DFT results

hexagonal Fe$_{6}$ScGe$_{6}$ [P6/mmm, #191] was studied in r²SCAN, where its heat of formation equals -0.21 eV atom⁻¹.